When CoNiSi (#62) (5 GPa) is calculated with DFT (PBEsol), the electronic density of states near the Fermi level (within about 0.4 eV) is 0.768 states/eV per atom.

When C4F6 (#166) is calculated with r2SCAN+D3(BJ), the ΔE_f is -1.18 eV per atom.

We ran HSE06 hybrid DFT on TeO3 (R-3c) (-0.8% uniaxial strain along [0001]) and found that its mean transverse strain ε_trans is 0.361 %.

When Pb2CdSeO6 (#225) is calculated with r2SCAN meta-GGA (remark: doubtful: the cell is unstable against strain in DFT), the second-order elastic constant C11 is 235.3 GPa, the second-order elastic constant C12 is 96.56 GPa and the second-order elastic constant C44 is -67.10 GPa.

When Ta4CoNi (Cmme) is calculated with HSE06 hybrid DFT, the calculated band gap E_g is 0.00 eV.

We ran SevenNet-0 (machine-learned potential) on YGaH6 (#225) and found that its ΔE_f is -0.04 eV per atom.

We ran HISS on CoPd2PtS6 (#148) and found that its atomic volume is 16.9 Å³ per atom.

When In2AlTeSe2 (Cm) (-2% biaxial strain in the (001) plane) is calculated with HSE06+D3, the atomic volume is 29.7 Å³ per atom.